* normal spinel Al2MgO4, tantalum-for-magnesium substitution: DFT-HSE06 (remark: a charge may not be stable) lowest value of q among the stable charge states -2 e